aqueous [Cu(C5H7O2)(OH)]⁻, T-shaped, singlet, ligand bound by 2 carbonyl O; ligand, in any protonation state: acetylacetonate / B3LYP-D4/C-PCM with 12 explicit outer waters / mean bond length from Cu to the ligand's carbonyl O: 2.067 Å / mean bond length from Cu to hydroxide: 1.916 Å / number of hydrogen bonds donated to the outer waters: 1 / number of hydrogen bonds accepted from the outer waters: 6